{"compound": "Fe5CoB2", "space_group": "Pmmn", "method": "DFT (r2SCAN)", "net moment [μB per atom]": 1.8}